The hafnium–oxygen complex (Hf$_\text{Zr}$–O$_\text{i}$) in monoclinic zirconium dioxide in P2$_{1}$/c (charge -1, spin 1/2, about C1 symmetry, nucleus: Zr with 8 O at 2.07 to 2.33 Å, 2.11 Å from the atom with the most spin) was studied in DD-PBE0 on HSE06 geometries (remark: this charge is never the stable one; the isotropic part is numerically unsure by about 3 MHz; the isotropic part lacks core polarization), where its isotropic component of the ⁹¹Zr hyperfine tensor equals 14.9 MHz.